Formula  Symmetry  System  Functional  Result
La8CoIr2  No. 12  -  DFT (r2SCAN)  absorption cross section per unit volume of a small sphere in water from 400 to 700 nm 21 μm²/μm³; absorption cross section per unit volume of a small sphere in water from 700 to 1350 nm 4.8 μm²/μm³
SnSiS3  No. 14  -  r²SCAN+rVV10  ΔE_hull 0.0 meV/atom; cohesive energy of the solid 4.17 eV per atom; volumetric mass density 3.34 g/cm3; energy of formation including the spin-orbit interaction -0.661 eV per atom
La3Ag2Zn2  No. 71  -  DFT (r2SCAN)  elastic stiffness C44 25.3 GPa; elastic stiffness C55 8.4 GPa; elastic stiffness C66 22.9 GPa
Cs4Sc3NpSe8  No. 166  -  r²SCAN+rVV10  closest Sc–Se contact distance 2.76 Å; closest Np–Se contact distance 2.90 Å; closest Cs–Se contact distance 3.46 Å
CuCoHfS4  No. 74  -  DFT (r2SCAN)  hole eff. mass (a direction) 0.61 mₑ; hole effective mass along the c axis 1.3 mₑ; mh* (∥ b) 1.4 mₑ
Ru2Si  No. 139  -  DFT (r2SCAN)  g(EF) 0.84 per eV per atom
Ti4Co8Ga3Ge  No. 166  -  DFT (r2SCAN)  Ti 3d projected DOS at the Fermi level (states/eV per Ti atom) 0.33; Co 3d projected DOS at the Fermi level (states/eV per Co atom) 0.33; Ga 4s projected DOS at the Fermi level (states/eV per Ga atom) 0.013; Ga 4p projected DOS at the Fermi level (states/eV per Ga atom) 0.20; Ge 4s projected DOS at the Fermi level (states/eV per Ge atom) 0.011; Ge 4p projected DOS at the Fermi level (states/eV per Ge atom) 0.15
Mg4HfAu5  P4/mmm  -  DFT (r2SCAN)  d ln M/d ln V -0.92; bulk modulus 98.8 GPa
AgHf2TeO8  Cmmm  -  DFT (r2SCAN)  volume per atom 12 Å³ per atom
Ag2MoTe4O12  No. 15  -  DFT (r2SCAN)  Ag 4d orbital occupancy per atom 9.9; normalized first moment of the occupied Ag 4d projected density of states about the VBM -1.12 eV; Mo 4d orbital occupancy per atom 3.4; normalized first moment of the occupied Mo 4d projected density of states about the VBM -4.90 eV; Te 5s orbital occupancy per atom 1.4; normalized first moment of the occupied Te 5s projected density of states about the VBM -8.51 eV
Ni4CuAl5  P4/mmm  -  DFT (r2SCAN)  principal EFG component Vzz at the Cu site -0.25 ×10²¹ V/m²; EFG asymmetry parameter η at the Cu site 0.00; magnitude of e²qQ/h at the Cu site 1.31 MHz; highest nuclear quadrupole resonance frequency of copper 0.655 MHz
Sr3Ga3Si2  Cmcm  -  DFT (r2SCAN)  g(EF) 0.33 per eV per atom
BaIrCuGa2  No. 123  Ir-193 Mossbauer data  DFT (r2SCAN)  isomer shift at Ir nuclei with respect to a metallic Ir absorber 0.54 mm/s
ZrNb2Co  P21/m  -  DFT (r2SCAN)  spectral extent of optical hyperbolicity 0.00 eV; average interband contribution to Im(ε) in the 800–2500 nm range 55
Rb2CaVF6  Fm-3m  -  r²SCAN+U  mean atomic spin moment of vanadium including its induced spin density 3 μ_B
NaSn2IBr4  No. 12  -  r²SCAN+rVV10  Sn 5s orbital occupancy per atom 2.0; normalized first moment of the occupied Sn 5s projected density of states about the VBM -5.32 eV; Sn 5p orbital occupancy per atom 1.5; I 5p orbital occupancy per atom 5.3; normalized first moment of the occupied I 5p projected density of states about the VBM -1.33 eV; Br 4p orbital occupancy per atom 5.4